Simulation summary

Calculations on a vacancy on an outer site of N in free-standing monolayer WSi2N4 with r²SCAN+rVV10 (remark: such values missed their lab check) yield a trap level Et − Ev (0/1+) of 0.02 eV, a trap depth Ec − Et (0/1+) of 2.22 eV, a Fermi-level position of the +1/0 charge-state transition, with the vacuum level as zero of -5.19 eV, a trap level Et − Ev (1-/0) of 1.11 eV, a trap depth Ec − Et (1-/0) of 1.13 eV and a Fermi-level position of the 0/-1 charge-state transition, with the vacuum level as zero of -4.11 eV.
Calculations on Sb in place of Si at the WSi₂(110) (tetragonal) / TaN(0001) (WC-type, Ta-terminated) coincidence interface (one solute atom per 0.71 nm², matched at 4:9 surface cells, rotated by 0.2°, TaN strained by 3.1% and 2.3%) with r2SCAN meta-GGA (remark: not checked against measurements; an idealized interface, with no sites tried inside the TaN; the host has moments that may be an artifact; the conductor would break within itself first) yield a fracture-surface segregation energy of a substitutional solute relative to bulk WSi₂, solute on the WSi₂ side (negative if bound) of -3.13 eV.
Calculations on the gas-phase dissociative electron attachment e⁻ + TeF5 → TeF4 + F⁻ with ωB97M-V//ωB97X-D3(BJ) (remark: not checked against measurements) yield a thermochemical onset at 0 K of -1.67 eV.
Calculations on an O atom (bonded to 4 In; 2.65 Å from the defect) at interstitial H (charge -1; as a hydroxyl; nearest metals Ga at 2.4 Å, In at 2.4 Å, Zn at 2.6 Å, In at 2.8 Å and In at 3.1 Å) in amorphous indium gallium zinc oxide with an atomic ratio of In:Ga:Zn = 10:1:1 with r2SCAN meta-GGA (remark: not checked against measurements; a learned potential made the glass; metals trap two of the electrons, and in HSE06 such forms are almost never as stable as charge +1; includes a lasting rearrangement of the glass; without the cell's charged background, about 0.2 eV higher per unit of positive charge; with the core hole its sign may differ) yield an initial-state O 1s core-level binding energy shift relative to the O average in the defect-free film of 0.11 eV and an O 1s binding energy shift in the initial-state approximation, relative to the same atom without the defect of -0.34 eV.
With r²SCAN+rVV10, we obtain for tetragonal PbTiO₃ with Zr replacing Ti at the 180° domain wall on (100) (with a and b clamped to SrTiO3, charge 0, defect at (0.5, 0.5, 0.5) of the non-polar parent's cell, one defect per 145 Å² of wall) (remark: not checked against measurements) an Eb to the domain wall (positive if attractive) of 0.082 eV and a magnitude of the energy change of the defect from one domain to the other of 0.000 eV.
With HSE06 on r²SCAN geometries, we obtain for an In atom (neighbours O at 2.08, 2.20, 2.25 and 2.30 Å; nearest metal Ga at 2.91 Å; 2.83 Å from the defect) with the most spin in its sphere at an O vacancy holding one H (charge 0; as H on metal; the missing O was bonded to 1 In, 1 Ga and 1 Zn; nearest metals Zn at 1.7 Å, Ga at 1.9 Å, In at 2.8 Å, Ga at 3.2 Å and Zn at 3.7 Å) in a-InGaZnO₄ (low density, 4.75 g/cc) (remark: a learned potential made the glass; it may ionize in a larger cell; this form is never the stable one in HSE06) a s-projected atomic spin population (PAW sphere) of 0.166 electrons, a p-projected spin density integrated over the atomic PAW sphere of 0.058 electrons and an on-site d spin population (PAW sphere) of 0.010 electrons.
Calculations on CF₃COOH adsorbed on 4H-SiC(0001) with monolayer OH termination of the top Si atoms (coverage 1.02 per nm², intact) with RPBE-D3//r²SCAN+rVV10 (remark: not checked against measurements; an idealized termination) yield an E_ads (negative for stable adsorption) of -0.54 eV.
Calculations on molybdenum in place of an tantalum atom in amorphous Ta₅₀Si₂₀N₃₀ (mean over sites) with RPBE on r²SCAN geometries (remark: not checked against measurements; a learned potential made the glass) yield an E_f of the substitutional defect relative to bulk Mo and bulk Ta of 0.59 eV.
Calculations on a C atom (in C7H15N2, which has no bond to the surface; bonded to 3 H and N; one of 2 alike) of reacted N,N'-dimethyl-2,4-pentanediimine (enamine) (turned into C7H15N2 (with H from the slab, with no bond to the surface)) on (101) surface of α-cristobalite SiO₂ with a single-silanol density of 4.9 nm⁻² (coverage 0.61 per nm²) with r²SCAN on r²SCAN+rVV10 geometries (remark: other products may be lower) yield a Bader effective charge of carbon in the ground state of 0.33 e, a QTAIM charge of C in the presence of the core hole, including the hole's charge of -0.76 e, a core-hole-induced increase in the adsorbate's Bader electron count (overestimates CT) of 0.07 and a spread of the C 1s initial-state shifts across like atoms (highest minus lowest) of 0.12 eV.
Calculations on wurtzite GaN with 25% Sc on the cation sublattice ((0001) film at 0% biaxial strain, one quasi-random Ga36Sc12N48 cell, single domain) with r2SCAN meta-GGA (remark: not checked against measurements) yield a stress-form piezoelectric constant (e33) of 1.43 C m⁻², a stress-form piezoelectric constant (e31) of -0.49 C m⁻², a stress-form piezoelectric constant (e15) of -0.25 C m⁻² and a clamped-film piezoelectric coefficient e31,f of -1.11 C m⁻².
Calculations on RhCl(CO)₂ on H-precovered Rh(111) (6.0 H/nm²) (1.01 nm² cell) with rev-vdW-DF2 yield a shortest Rh(adsorbate)–Rh(surface) bond length of 2.54 angstrom, a shortest adsorbate-to-substrate C–Rh bond distance of 1.95 angstrom, a shortest adsorbate-to-substrate Cl–Rh bond distance of 2.44 angstrom, a max. Rh-C bond length (adsorbate) of 2.01 angstrom, a r(C–O) within the adsorbate of 1.18 angstrom and a r(Rh–Cl) within the adsorbate of 2.43 angstrom.
With r²SCAN+rVV10, we obtain for a ferroelectric Pca2_1 ZrO₂(001) film sandwiched between Al(111) electrodes under short-circuit conditions (8 cation planes thick, fcc Al strained to fit the film, abrupt single-domain model, polarization counted from cubic fluorite) (remark: this method missed its lab check; the electrode is strained by up to 6.5%; includes any change in the interface's bonding) a change in electron Schottky barrier height on polarization reversal (P away from minus toward the electrode) of -0.07 eV, a switching-induced shift of the electron injection barrier, extrapolated to a thick film (P away from minus toward the electrode) of -0.07 eV and an effective screening length of -0.005 angstrom.
Calculations on a freestanding 1.25-nm-diameter nanowire oriented along the [100] direction of tetragonal NbAs [I4₁md, #109] (24 atoms per repeat, as Nb12As12) with r2SCAN meta-GGA (remark: partly reconstructed from the ideal cut; magnetic here, unlike the bulk, perhaps spuriously; functionals differ widely on its moments; its moments gain little, and may vanish with more k-points) yield a maximum magnetic moment per atomic site of 0.33 μB, an algebraically smallest magnetic moment on any atom (largest moment defined as positive) of -0.06 μB and a net total of the atom-resolved magnetic moments (24-atom cell) of 0.62 μB.
Calculations on the reactant complex of the gas-phase oxidative addition MoCp(CO)(NO) + SiH2Cl2 → Mo(SiH2Cl)CpCl(CO)(NO) (singlet) with r²SCAN-D4//ωB97X-D3(BJ) (ωB97X-V for some structures) (remark: not checked against measurements) yield an enthalpy minus the summed enthalpies of the isolated reactants, all at 298 K of -176.5 kJ mol⁻¹.
With PBE0-D3(BJ)//ωB97X-D3(BJ), we obtain for the gas-phase dissociative ionization e⁻ + dmae → (CH3)2NCH2CHO + H⁺ + 2 e⁻ (parent molecule: 2-dimethylaminoethoxyl radical) (remark: not checked against measurements) a thermochemical onset at 0 K of 14.58 eV.
Calculations on an O atom (bonded to 2 In and 2 Ga; 2.98 Å from the defect) at an O vacancy holding one H (charge +1; as H on metal; the missing O was bonded to 3 In and 1 Ga; nearest metals Ga at 1.8 Å, In at 2.3 Å, In at 2.4 Å, Ga at 3.2 Å and In at 3.3 Å) in amorphous oxide of In and Ga in the atomic ratio 1:1 with HSE06 on r²SCAN geometries (remark: such values missed their lab check; a learned potential made the glass) yield a ¹⁷O quadrupolar coupling constant C_Q of -1.82 MHz.
Calculations on the Sc + Rh system (two neutral atoms in free space) (lowest electronic state found, relative to the separate atoms) with scalar-relativistic CCSD(T) (remark: not checked against measurements) yield an energy relative to the separated atoms at R = 0.3 Å of 6530.9 eV, an energy relative to the separated atoms at R = 0.35 Å of 4383.3 eV, an energy relative to the separated atoms at R = 0.4 Å of 3055.1 eV, an energy relative to the separated atoms at R = 0.45 Å of 2200.4 eV, an energy relative to the separated atoms at R = 0.5 Å of 1623.1 eV and an energy relative to the separated atoms at R = 0.6 Å of 931.8 eV.
Calculations on the Cu vacancy in monoclinic CuAl [C2/m, #12] (cell with β = 125°) with RPBE (remark: the same calculation in r2SCAN missed its lab check on diffusion in compounds; the path runs obliquely to this direction) yield an activation energy for migration along [001] of 1.16 eV and a Q∥c (formation plus migration), stoichiometric crystal at 300 °C of 1.48 eV.
With r2SCAN meta-GGA, we obtain for an O atom (bonded to 2 In and 1 Zn; 3.38 Å from the defect) at interstitial H (charge -1; as a hydroxyl; nearest metals In at 2.5 Å, In at 2.6 Å, In at 2.6 Å, In at 2.7 Å and Zn at 3.4 Å) in amorphous In-Ga-Zn oxide (In:Ga:Zn = 5:1:3) (remark: such values missed their lab check; a learned potential made the glass; it may ionize in a larger cell; metals trap two of the electrons, and in HSE06 such forms are almost never as stable as charge +1; includes a lasting rearrangement of the glass) a ¹⁷O quadrupolar coupling constant C_Q of 6.02 MHz and an electric-field-gradient (EFG) asymmetry η of 0.44.
Calculations on La-Nb co-doped m-ZrO₂ (P21/c), 12.5 cat% La and 12.5 cat% Nb (stress-free, one quasi-random Zr24La4Nb4O64 cell) with r²SCAN+rVV10 yield a Q_Bader(La), mean of 2.13 e, a Q_Bader(Zr), mean of 2.68 e, a Q_Bader(Nb), mean of 2.86 e and a Q_Bader(O), mean of -1.32 e.
With r²SCAN+rVV10, we obtain for a surface Si atom (bonded to 3 Ni, and to F and N of the adsorbate; 0.3 Å above the adsorbate-free surface's top heavy atom) beside reacted NF3 (split into N (on Ni and Si) and 3 × F (on Si)) on bare, unpassivated NiSi(010) (space group No. 62, Pnma setting, b shortest) (coverage 0.89 per nm²) (remark: the thin slab distorts; the surface is metastable, as it has a lower form; other products may be lower) a shortest Si–Ni bond length of 2.37 angstrom, a largest bonded Si–Ni distance of 2.43 angstrom, a surface–adsorbate Si–F bond length of 1.60 angstrom and a surface–adsorbate Si–N bond length of 1.76 angstrom.
Calculations on the first transition state for H₃PO₄-assisted hydrolysis of the Si–O bond in Si(OSiH₃)(OH)₂-OSiH₃ (SiO₂ cluster model) in aqueous solution (3 further explicit waters, etchant at 1 mol/L, associative path; at this point: Si-O forms and H transfer) with B3LYP-D4/C-PCM yield a Si–O_LG distance (LG: leaving group) of 1.723 angstrom, an imag. freq. (abs. value) of 494 cm-1, a Si-O distance (forming bond) of 2.038 angstrom and an angle between the forming bond and the leaving-group bond of 180 degrees.
Calculations on F-covered W(110) at a coverage of 1.2 F atoms/nm², starting from the clean surface (0.85 nm² cell) with r²SCAN+rVV10 (remark: from a provisional projection) yield an initial-state average ICOHP of the back bonds to W left unbroken, for surface W that gains 1 added F neighbors of -2.60 eV and a mean ICOHP per intact W–W back bond in the modified surface, surface W carrying 1 added F of -2.39 eV.
Calculations on rutile-structured TiO₂ with Ti-site Hf substitution (1 in 8 f.u.) ((110) film clamped to the lattice of IrO2, space group Imm2, the ideal rutile cell's axes a ≤ b, single domain at 0 K and fixed strain) with DFT (PBEsol) (remark: the same calculation in r2SCAN+rVV10 missed its lab check; functionals give different space groups; for one orientation of the dopants; the cell is polar, so this may be a frozen ferroelectric's response; undoped rutile TiO2 comes out much too soft) yield a lowest principal static k-value of 78.5, a middle eigenvalue of the static dielectric tensor of 195 and a largest principal static dielectric constant of 310.
With B2GP-PLYP-D3(BJ)//ωB97X-D3(BJ), we obtain for gaseous n-C3F7 (name: heptafluoropropyl radical) (remark: not checked against measurements) a vertical ionisation energy (VIE) of 10.44 eV, a vertical electron affinity (VEA) of 0.90 eV and an anion vertical detachment energy of 2.95 eV.
With DFT (PBEsol), we obtain for Cu self-diffusion along the coincidence interface of Cu(111) with W(110) (matched at 10:8 surface cells, rotated by 5.3°, W strained by -0.3% and -2.3%) (remark: the same calculation in r2SCAN missed its lab check; an idealized interface) a Q ∥ [1̄01] (incl. any defect formation) of 1.95 eV, a Q ∥ [12̄1] (incl. any defect formation) of 1.83 eV and an activation energy in the easiest direction minus the bulk value of -0.24 eV.
With r2SCAN meta-GGA, we obtain for wurtzite AlN co-doped with Mg (25% of cation sites) and Ti (25% of cation sites) (stress-free, one quasi-random Al24Mg12Ti12N48 cell, single domain) (remark: not checked against measurements) a C11 of 301 GPa, a C12 of 134 GPa, a C13 of 121 GPa, a C33 of 214 GPa and a C44 of 96 GPa.
With ωB97M-V//PBE0-D3(BJ), we obtain for the gas-phase reaction [Ge(NEtMe)2]2 → 2 Ge(NEtMe)2 (remark: not checked against measurements) a heat of dissociation at 298 K of 77.2 kJ mol⁻¹, a ΔrG (298 K, 1 bar) of 16 kJ mol⁻¹, a ΔrG (500 K, 1 bar) of -26 kJ mol⁻¹ and a ΔrG (700 K, 1 bar) of -67 kJ mol⁻¹.
Calculations on the elementary step CH₃NCC(CH₂)O* → CH₃NC* + CH₂CO* on Ni-terminated δ-phase Ni₂Si(100) (b < a < c setting) with harmonic transition-state theory on r²SCAN+rVV10//rev-vdW-DF2 (remark: the same calculation in rev-vdW-DF2 missed its lab check on barriers) yield a log₁₀ of the forward rate constant kf (s⁻¹) at 200 °C of 3.1, a log₁₀ of the forward rate constant kf (s⁻¹) at 300 °C of 5.2, a log₁₀ of the forward rate constant kf (s⁻¹) at 400 °C of 6.7 and a log₁₀(k_−1/s⁻¹), reverse step, per site with θ = 1 for each reacting adsorbate, T = 300 °C of 4.0.
Calculations on a surface Ti atom (bonded to 3 O, and to O and C of the adsorbate; 0.7 Å above the adsorbate-free surface's top heavy atom) beside intact adsorbed hexafluoroacetylacetone (enol) on TiN(111), with a full layer of O in the places of the next N, and H on one O in three (coverage 1.08 per nm²) with r²SCAN on r²SCAN+rVV10 geometries (remark: an idealized termination; a bond of the surface opens) yield a Bader effective charge of titanium in the ground state of 2.06 e and a QTAIM charge of Ti in the presence of the core hole, including the hole's charge of 1.72 e.
Calculations on the gas-phase reaction LaCl3(NMe3) → LaCl3 + NMe3 with ωB97M-V//PBE0-D3(BJ) in PySCF (remark: not checked against measurements) yield a bond dissociation enthalpy, ΔH_298 of 145.1 kJ mol⁻¹.
Calculations on the gas-phase dissociation HfCl4(thf)⁺ → HfCl3(thf)⁺ + Cl (thf: tetrahydrofuran) with ωB97M-V//ωB97X-D3(BJ) (remark: not checked against measurements) yield a ΔE of dissociation at 0 K of 0.87 eV.